AuCrS2 (R-3m, no. 166), +2% equibiaxial strain in (10-10), other strain components zero | PET-OMat-S (machine-learned potential) | highest zone-centre vibration of the computed cell: 376.1 cm⁻¹ | energy relative to the unstrained cell: 11.87 meV/atom | mean in-plane stress, positive in tension: 4.676 GPa